amorphous InGaZnO4, H atom (of a hydroxyl; nearest O at 0.999 and 1.59 Å; its O has In at 2.05 Å (which has 5 O), In at 2.15 Å (6 O)) at an O vacancy holding two H (charge +2; as one H on metal and a hydroxyl; the missing O was bonded to 3 In and 1 Zn; nearest metals Zn at 1.7 Å, In at 2.2 Å, In at 2.3 Å, In at 2.5 Å and Zn at 3.0 Å)
functional: LAK on r²SCAN geometries
remark: such values missed their lab check, which had only other elements; a learned potential made the glass
C_Q(²H): 0.187 MHz
EFG asymmetry parameter η: 0.14